Calculated properties

crystal & space group & case & method & result \\
\hline
hexagonal manganese zinc gallium nitride (Mn₄ZnGaN₂) & #187 & - & PET-OMat-S (machine-learned potential) & lowest ω_opt(Γ) (< 0 if imaginary) 77.66 cm⁻¹ \\
monoclinic Au₂CO₃ & #11 & - & DFT-r2SCAN & lowest ω_opt(Γ) (< 0 if imaginary) 28.86 cm⁻¹ \\
cubic Nb-V-Co compound NbV₄Co & #216 & - & DFT-PBEsol & lowest ω_opt(Γ) (< 0 if imaginary) 146.7 cm⁻¹ \\
Ni12In3Sn & P4/mmm & - & DFT-PBEsol & lowest ω_opt(Γ) (< 0 if imaginary) 69.65 cm⁻¹ \\
CO2-III & Cmce & at 6 GPa & HSE06+D3 & lowest ω_opt(Γ) (< 0 if imaginary) 99.91 cm⁻¹ \\
hexagonal Lu-Cu-Al compound LuCu₂Al₃ & #191 & - & PET-OMat-S (machine-learned potential) & lowest ω_opt(Γ) (< 0 if imaginary) 105.3 cm⁻¹ \\
tetragonal Ti-V-Pd compound Ti₂VPd₁₂ & #87 & - & SevenNet-0 (machine-learned potential) & lowest ω_opt(Γ) (< 0 if imaginary) 65.84 cm⁻¹ \\
hexagonal Sc₄ZnC₂Pb & #187 & - & PET-OMAD-S (machine-learned potential) & lowest ω_opt(Γ) (< 0 if imaginary) 40.38 cm⁻¹ \\
monoclinic C₆H₇NO₃ & #11 & pressurized to 6 GPa & PET-OMAD-S+D3(BJ) (machine-learned potential) & lowest ω_opt(Γ) (< 0 if imaginary) -95.73 cm⁻¹ \\
RuCo3Ag & R3m & - & MACE-MPA-0 (machine-learned potential) & lowest ω_opt(Γ) (< 0 if imaginary) 58.10 cm⁻¹ \\
trigonal CdGeSe & #156 & - & rev-vdW-DF2 & lowest ω_opt(Γ) (< 0 if imaginary) 87.16 cm⁻¹; R(589 nm) 69.09 %; index of refraction at 589 nm 2.991; extinction coefficient at 589 nm 4.773; index of refraction at 193 nm 0.828; extinction coefficient at 193 nm 1.807 \\
Zr4MoCN4 & Imm2 & - & MACE-MPA-0 (machine-learned potential) & lowest ω_opt(Γ) (< 0 if imaginary) 86.30 cm⁻¹ \\
BaSr2Hg4 & Immm & - & DFT-PBEsol & lowest ω_opt(Γ) (< 0 if imaginary) 30.48 cm⁻¹ \\
hexagonal molybdenum chromium nitride (Mo₂CrN) & #194 & - & SevenNet-0 (machine-learned potential) & lowest ω_opt(Γ) (< 0 if imaginary) 11.15 cm⁻¹ \\
tetragonal calcium tin sulfide (CaSnS₂) & #123 & - & DFT-r2SCAN & lowest ω_opt(Γ) (< 0 if imaginary) -64.27 cm⁻¹ \\
orthorhombic W-Ru-Pt compound W₂Ru₅Pt & #38 & - & DFT-PBEsol & lowest ω_opt(Γ) (< 0 if imaginary) 104.2 cm⁻¹ \\